| compound | space group | theory | lowest optical phonon at the zone centre (negative if imaginary) [cm⁻¹] |
|---|---|---|---|
| Sn5GeSi3C | Cm | PET-OMat-S (machine-learned potential) | 48.59 |